Computed values

The (10-10) facet of NiMnSe2 [P-3m1] (outermost layer Se, subsurface NiMn) was studied in r2SCAN, where its m_loc of the uppermost Ni sites equals 1.20 μ_B and its m_loc of the uppermost Mn sites equals 4.22 μ_B. The (010) surface of AgFeV2O7 [P-1] (ending in O over AgFeO2, O and O) was studied in r2SCAN+U, where its m_loc of the uppermost Fe sites equals 3.87 μ_B.